Simulation summary

KAgCdS2 (P2/c), neutral Ag-on-Cd antisite, 30-atom cell by r²SCAN -> mean outward shift of the defect site's first shell of neighbours -0.035 Å, largest shift of a host atom 0.228 Å
Ca2Al2Se5 (P-3m1, No. 164), neutral Ca-site vacancy, 36-atom cell by r2SCAN+D3(BJ) -> mean outward shift of the defect site's first shell of neighbours -0.079 Å, largest shift of a host atom 0.193 Å
MgZr3Ni8 (Cm, No. 8), neutral Zr-site vacancy (next to 3 Mg, 12 Ni and 1 Zr), 36-atom cell by r²SCAN -> mean outward shift of the defect site's first shell of neighbours -0.065 Å, largest shift of a host atom 0.606 Å
CaPdRhGe2 (I-4m2), neutral Rh vacancy, 25-atom cell by r²SCAN -> mean outward shift of the defect site's first shell of neighbours -0.113 Å, largest shift of a host atom 0.115 Å
BaSe2O5 (C2/c, No. 15), neutral O-site vacancy (site 1 of 3), 32-atom cell by r2SCAN+D3(BJ) -> mean outward shift of the defect site's first shell of neighbours -0.329 Å, largest shift of a host atom 0.356 Å
Zn8SSe7 (R3m, No. 160), neutral S-on-Se antisite defect (site 7 of 7), 48-atom cell by HSE -> mean outward shift of the defect site's first shell of neighbours -0.087 Å, largest shift of a host atom 0.098 Å
Nb6WRh (I4/mmm, No. 139), neutral Nb-site vacancy (8-fold site), 32-atom cell by r²SCAN -> mean outward shift of the defect site's first shell of neighbours -0.058 Å, largest shift of a host atom 0.061 Å
Ba2SnBiO6 (Fm-3m, No. 225), neutral Sn-on-Bi antisite defect, 40-atom cell by r²SCAN -> mean outward shift of the defect site's first shell of neighbours -0.085 Å, largest shift of a host atom 0.085 Å
La2ZrTiO7 (Imma), neutral La-on-Ti antisite, 44-atom cell by r²SCAN -> mean outward shift of the defect site's first shell of neighbours 0.311 Å, largest shift of a host atom 0.416 Å
NaAg2SbBr6 (R3), neutral Na-on-Ag antisite (site 2 of 2), 30-atom cell by r²SCAN -> mean outward shift of the defect site's first shell of neighbours 0.058 Å, largest shift of a host atom 0.085 Å
In3Ga3P2Sb4 (Cm, No. 8), neutral P-site vacancy (site 1 of 2), 36-atom cell by r²SCAN -> mean outward shift of the defect site's first shell of neighbours -0.519 Å, largest shift of a host atom 2.440 Å
Sr2IrZn7 (P-4m2, No. 115), neutral Sr-site vacancy, 30-atom cell by r²SCAN -> mean outward shift of the defect site's first shell of neighbours -0.028 Å, largest shift of a host atom 0.197 Å
IrB3 (P63/mmc, No. 194), neutral B-site vacancy (4-fold site), 32-atom cell by r²SCAN -> mean outward shift of the defect site's first shell of neighbours -0.768 Å, largest shift of a host atom 0.768 Å
InCrGaF6 (C2, No. 5), neutral F-site vacancy (site 3 of 3), 27-atom cell by HSE -> mean outward shift of the defect site's first shell of neighbours -0.315 Å, largest shift of a host atom 0.894 Å
Sc4GaTe2Se (P2/m, No. 10), neutral Te-site vacancy (site 1 of 2), 32-atom cell by r²SCAN -> mean outward shift of the defect site's first shell of neighbours -0.044 Å, largest shift of a host atom 0.049 Å
Tl2Cu2ZrS4 (C2/m), neutral S-on-Cu antisite, 27-atom cell by r²SCAN -> mean outward shift of the defect site's first shell of neighbours 0.173 Å, largest shift of a host atom 1.022 Å
GeSe2 (I-42d, No. 122), neutral Ge-site vacancy, 30-atom cell by r²SCAN -> mean outward shift of the defect site's first shell of neighbours -0.588 Å, largest shift of a host atom 0.937 Å
Ga8P5Sb3 (Pm, No. 6), neutral Ga-on-P antisite defect (site 4 of 5), 32-atom cell by r²SCAN -> mean outward shift of the defect site's first shell of neighbours 0.020 Å, largest shift of a host atom 0.147 Å
La4SnSbSe2 (P2/m, No. 10), neutral Sn-on-Se antisite defect (site 2 of 2), 32-atom cell by r²SCAN -> mean outward shift of the defect site's first shell of neighbours 0.030 Å, largest shift of a host atom 0.044 Å
MgCu2GeSe4 (I-42m, No. 121), neutral Cu-site vacancy, 32-atom cell by r²SCAN -> mean outward shift of the defect site's first shell of neighbours -0.097 Å, largest shift of a host atom 0.127 Å
Mo3VTe8 (Pmm2, No. 25), neutral Te-site vacancy (site 3 of 4), 24-atom cell by r2SCAN+rVV10 (remark: doubtful) -> mean outward shift of the defect site's first shell of neighbours 0.502 Å, largest shift of a host atom 1.708 Å
Al7As5Sb2 (Cm, No. 8), neutral As-site vacancy (site 3 of 3), 28-atom cell by r²SCAN -> mean outward shift of the defect site's first shell of neighbours -0.280 Å, largest shift of a host atom 0.803 Å
YRhAu2 (P4/mmm, No. 123), neutral Y-site vacancy, 32-atom cell by r²SCAN -> mean outward shift of the defect site's first shell of neighbours -0.082 Å, largest shift of a host atom 0.134 Å
MgZrPd (P31m, No. 157), neutral Mg-on-Pd antisite defect (6-fold site), 27-atom cell by r²SCAN -> mean outward shift of the defect site's first shell of neighbours 0.073 Å, largest shift of a host atom 0.248 Å
LaFeAl2O6 (R3, No. 146), neutral Al-site vacancy (site 1 of 2), 40-atom cell by r²SCAN (remark: not the ground state) -> mean outward shift of the defect site's first shell of neighbours 0.167 Å, largest shift of a host atom 0.307 Å
ScZr3Rh12 (P4/mmm, No. 123), neutral Rh-site vacancy (site 3 of 5), 32-atom cell by r²SCAN -> mean outward shift of the defect site's first shell of neighbours -0.024 Å, largest shift of a host atom 0.042 Å
SnGeTe2 (Fdd2, No. 43), neutral Sn-on-Ge antisite defect, 32-atom cell by r²SCAN -> mean outward shift of the defect site's first shell of neighbours 0.072 Å, largest shift of a host atom 0.115 Å
In5AlP4Sb2 (Pmm2), neutral Sb-on-In antisite (next to 3 P and 1 Sb), 24-atom cell by r²SCAN -> mean outward shift of the defect site's first shell of neighbours 0.096 Å, largest shift of a host atom 0.278 Å
La6TaO12 (R-3, No. 148), neutral La-site vacancy, 38-atom cell by r²SCAN -> mean outward shift of the defect site's first shell of neighbours 0.296 Å, largest shift of a host atom 0.529 Å
In2GaAl3P6 (P3m1), neutral P vacancy (site 1 of 6), 36-atom cell by r²SCAN -> mean outward shift of the defect site's first shell of neighbours -0.246 Å, largest shift of a host atom 0.391 Å
La4Ag2O (I4/mmm, No. 139), neutral La-site vacancy (next to 1 Ag and 1 O), 35-atom cell by r²SCAN -> mean outward shift of the defect site's first shell of neighbours 0.040 Å, largest shift of a host atom 0.247 Å
Y5PdCu4 (P4/mmm, No. 123), neutral Pd-site vacancy, 40-atom cell by r²SCAN -> mean outward shift of the defect site's first shell of neighbours -0.014 Å, largest shift of a host atom 0.069 Å